First-principles data

Q: What does HSE06 on r²SCAN geometries give for an O atom (bonded to 1 Ga and 3 Zn; 3.82 Å from the defect) at interstitial H (charge -1; as a hydroxyl; nearest metals In at 2.5 Å, In at 2.5 Å, In at 2.8 Å, Zn at 2.8 Å and In at 3.0 Å) in amorphous InGaZnO₄ generated with a cooling rate of 270 K/ps (remark: such values missed their lab check; a learned potential made the glass; metals trap two of the electrons, and in HSE06 such forms are almost never as stable as charge +1)?
A: The ¹⁷O quadrupolar coupling constant C_Q is 1.97 MHz.